1. Cr2Se2ClI (space group Pmm2): LDA net magnetization 1.00 Bohr magnetons per atom
2. Y₂Ni₂CGe₂ (space group C2/m), under 4 GPa pressure: PBEsol calculated E_g 0.00 eV
3. Ti₃Pd₅ (space group P4/mmm), under 20 GPa pressure: HSE06 calculated E_g 0.00 eV
4. MnRh₂In (space group P4/mmm), -2% equibiaxial strain in (001): PBEsol (remark: without LO-TO splitting) ω_max(Γ) 257 cm⁻¹